DFT results

- CdHgTe₂ (space group Pmc2₁, #26), (110) facet, 4.0 Å thick film: r²SCAN specific surface energy 0.17 J m⁻²
- scandium(III) oxide (space group C2/m, #12), (100) facet, 11.3 Å thick film: GGA-PBE (remark: doubtful: it includes the strain energy of another functional's geometry) specific surface energy 0.98 J m⁻²
- NaMgAs (space group P4/nmm, #129), (001) facet, 7.2 Å thick film: GGA-PBE specific surface energy 0.26 J m⁻²
- Al2NP (space group P3m1), (11-20) surface, 3.5 Å film: revPBE (remark: doubtful: it includes the strain energy of another functional's geometry) specific surface energy 0.25 J m⁻²
- L11 NiCu, (101̄0) facet, 3.6 Å thick film: AM05 (remark: doubtful: it includes the strain energy of another functional's geometry) specific surface energy 2.66 J m⁻²
- Pb₃HgSeTe₃ (space group Amm2, #38), (010) facet, 18.2 Å thick film: GGA-PBE (remark: doubtful: it includes the strain energy of another functional's geometry) specific surface energy 0.33 J m⁻²
- NiAgAl2 (space group R-3m), (11-20) surface, 8.4 Å film: WC specific surface energy 1.53 J m⁻²
- alpha-diplatinum silicide, (100) facet, 5.9 Å thick film: GGA-PBE (remark: doubtful: it includes the strain energy of another functional's geometry) specific surface energy 1.52 J m⁻²
- digallium pentatelluride (space group I4/m, #87), (100) facet, 3.9 Å thick film: r²SCAN specific surface energy 0.35 J m⁻²
- orthorhombic Ag₃Sn, (100) facet, 9.6 Å thick film: MACE-MPA-0 (machine-learned potential) specific surface energy 0.58 J m⁻²
- GaAl₂P₃ (space group Cc, #9), (010) facet, 11.7 Å thick film: optB88-vdW (remark: doubtful: it includes the strain energy of another functional's geometry) specific surface energy 1.05 J m⁻²
- InLiO (space group P4/mmm), (110) surface, 8.6 Å film: MACE-MPA-0 (machine-learned potential) specific surface energy 0.57 J m⁻²